Simulation summary

Compound, System, Theory, Remark, Result
"polar orthorhombic (Pca21) ZrO2 with La on 6.25% of the cation sites and compensating vacancies on 1.56% of the O sites, with the dopants filling adjacent cation planes in turn, normal to the polar phase's c axis", "stress-free, Zr30La2O63 cell, single domain, axis 1 the long one and 3 along the polarization as counted from fluorite", LDA, not checked against measurements, "piezoelectric constant d33 -4.8 pm/V; piezoelectric constant d31 1.2 pm/V; piezoelectric constant d32 -5.2 pm/V; piezoelectric constant d15 -1.8 pm/V; piezoelectric constant d24 9.7 pm/V; piezoelectric constant d33,f of a clamped film (along c) -6.03 pm/V"
Pca2₁ Hf0.5Zr0.5O2 with 25% Ti on the cation sites, "unstressed, one Hf12Zr12Ti8O64 special quasi-random structure, single-domain, long axis labelled 1, positive 3 along the polarization relative to the fluorite parent phase", r2SCAN+rVV10, not checked against measurements, "piezoelectric constant d33 -4.6 pm/V; piezoelectric constant d31 -23.8 pm/V; piezoelectric constant d32 -4.1 pm/V; piezoelectric constant d15 -19.3 pm/V; piezoelectric constant d24 8.2 pm/V; piezoelectric constant d33,f of a clamped film (along c) -7.66 pm/V"
"w-Al0.67Sc0.33N:(Si,C) with Si substituting 8.33% of cations and C substituting 8.33% of anions", "fully relaxed, single Al28Sc16Si4C4N44 SQS, single domain", HSE06, the same calculation in r2SCAN+rVV10 missed its lab check, "piezoelectric constant d33 23.7 pm/V; piezoelectric constant d31 -8.2 pm/V; piezoelectric constant d15 -1.9 pm/V; piezoelectric constant d33,f of a clamped film (along c) 13.36 pm/V"
wz-Al0.67Sc0.33N alloyed with P at an anion fraction of 2.08%, "fully relaxed, single Al32Sc16PN47 SQS, single domain", HSE06, the same calculation in r2SCAN+rVV10 missed its lab check, "piezoelectric constant d33 20.3 pm/V; piezoelectric constant d31 -7.2 pm/V; piezoelectric constant d15 -2.2 pm/V; piezoelectric constant d33,f of a clamped film (along c) 11.59 pm/V"
Zn-Hf co-doped wurtzite AlN with 8.33% Zn and 8.33% Hf on the cation sites, "fully relaxed, single Al40Zn4Hf4N48 SQS, single domain", LDA, the same calculation in r2SCAN+rVV10 missed its lab check, "piezoelectric constant d33 9.1 pm/V; piezoelectric constant d31 -3.7 pm/V; piezoelectric constant d15 -3.4 pm/V; piezoelectric constant d33,f of a clamped film (along c) 6.20 pm/V"
"w-Al0.75Sc0.25N:(Mg,O) with Mg substituting 4.17% of cations and O substituting 4.17% of anions", "fully relaxed, single Al34Sc12Mg2N46O2 SQS, single domain", LDA, the same calculation in r2SCAN+rVV10 missed its lab check, "piezoelectric constant d33 22.2 pm/V; piezoelectric constant d31 -8.2 pm/V; piezoelectric constant d15 -3.1 pm/V; piezoelectric constant d33,f of a clamped film (along c) 11.98 pm/V"
"wurtzite-type ZnO with magnesium on 50% of the cation sites, filling adjoining basal planes sequentially", "fully relaxed Zn24Mg24O48 supercell, single-domain", r2SCAN+rVV10, this method missed its lab check, "piezoelectric constant d33 17.8 pm/V; piezoelectric constant d31 -7.7 pm/V; piezoelectric constant d15 -10.1 pm/V; piezoelectric constant d33,f of a clamped film (along c) 8.75 pm/V"
polar orthorhombic (Pca21) ZrO2 with Sc on 12.5% of the cation sites and Nb on 12.5% of the cation sites, "stress-free, one quasi-random Zr24Sc4Nb4O64 cell, single domain, axis 1 the long one and 3 along the polarization as counted from fluorite", HSE06, not checked against measurements, "piezoelectric constant d33 -1.8 pm/V; piezoelectric constant d31 -9.0 pm/V; piezoelectric constant d32 -2.7 pm/V; piezoelectric constant d15 -7.0 pm/V; piezoelectric constant d24 7.6 pm/V; piezoelectric constant d33,f of a clamped film (along c) -4.35 pm/V"
"Al,W-codoped polar orthorhombic Hf0.5Zr0.5O2 (Pca2₁) with 12.5% Al and 6.25% W on the cation sites", "unstressed, one Hf13Zr13Al4W2O64 special quasi-random structure, single-domain, long axis labelled 1, positive 3 along the polarization relative to the fluorite parent phase", LDA, "not checked against measurements; uncertain, as one strain is very soft", piezoelectric constant d33 -3.9 pm/V; piezoelectric constant d31 -7.3 pm/V; piezoelectric constant d32 -2.5 pm/V; piezoelectric constant d15 -7.8 pm/V; piezoelectric constant d24 8.3 pm/V
"ZrO2 (polar orthorhombic, No. 29) doped with La on 6.25% of cation sites and F on 3.12% of anion sites", "unstressed, one Zr30La2O62F2 special quasi-random structure, single-domain, long axis labelled 1, positive 3 along the polarization relative to the fluorite parent phase", LDA, not checked against measurements, "piezoelectric constant d33 -3.9 pm/V; piezoelectric constant d31 -1.0 pm/V; piezoelectric constant d32 -2.0 pm/V; piezoelectric constant d15 -1.8 pm/V; piezoelectric constant d24 10.6 pm/V; piezoelectric constant d33,f of a clamped film (along c) -4.97 pm/V"
"boron-doped wurtzite AlN, 8.33% of cation sites, column-ordered along the c direction", "fully relaxed Al44B4N48 supercell, single-domain", r²SCAN, the same calculation in r2SCAN+rVV10 missed its lab check, "piezoelectric constant d33 4.7 pm/V; piezoelectric constant d31 -1.9 pm/V; piezoelectric constant d15 -1.7 pm/V; piezoelectric constant d33,f of a clamped film (along c) 3.67 pm/V"
Be-Zr co-doped wurtzite AlN with 4.17% Be and 4.17% Zr on the cation sites, "fully relaxed, single Al44Be2Zr2N48 SQS, single domain", LDA, the same calculation in r2SCAN+rVV10 missed its lab check, "piezoelectric constant d33 7.5 pm/V; piezoelectric constant d31 -3.0 pm/V; piezoelectric constant d15 -3.2 pm/V; piezoelectric constant d33,f of a clamped film (along c) 5.40 pm/V"
wurtzite GaN with Sc on 29.2% of the cation sites, "stress-free, one quasi-random Ga34Sc14N48 cell, single domain", r²SCAN, the same calculation in r2SCAN+rVV10 missed its lab check, "piezoelectric constant d33 9.2 pm/V; piezoelectric constant d31 -3.7 pm/V; piezoelectric constant d15 -3.1 pm/V; piezoelectric constant d33,f of a clamped film (along c) 5.76 pm/V"
"HfO2:Sc (Pca2₁, 6.25% cation-site substitution, 1.56% of O sites vacant for charge balance)", "unstressed, one Hf30Sc2O63 special quasi-random structure, single-domain, long axis labelled 1, positive 3 along the polarization relative to the fluorite parent phase", LDA, not checked against measurements, "piezoelectric constant d33 -2.3 pm/V; piezoelectric constant d31 -1.1 pm/V; piezoelectric constant d32 -1.9 pm/V; piezoelectric constant d15 -1.4 pm/V; piezoelectric constant d24 7.7 pm/V; piezoelectric constant d33,f of a clamped film (along c) -3.29 pm/V"
"Al0.67Sc0.33N (wurtzite), Ga content 16.7% of cation sites", "fully relaxed, single Al24Sc16Ga8N48 SQS, single domain", PBEsol, the same calculation in r2SCAN+rVV10 missed its lab check, "piezoelectric constant d33 23.5 pm/V; piezoelectric constant d31 -8.6 pm/V; piezoelectric constant d15 -2.9 pm/V; piezoelectric constant d33,f of a clamped film (along c) 12.31 pm/V"
"HfO2:Eu (Pca2₁, 6.25% cation-site substitution, 1.56% of O sites vacant for charge balance)", "unstressed, one Hf30Eu2O63 special quasi-random structure, single-domain, long axis labelled 1, positive 3 along the polarization relative to the fluorite parent phase", r²SCAN, not checked against measurements, "piezoelectric constant d33 -1.8 pm/V; piezoelectric constant d31 -3.5 pm/V; piezoelectric constant d32 -2.0 pm/V; piezoelectric constant d15 -3.6 pm/V; piezoelectric constant d24 6.5 pm/V; piezoelectric constant d33,f of a clamped film (along c) -3.44 pm/V"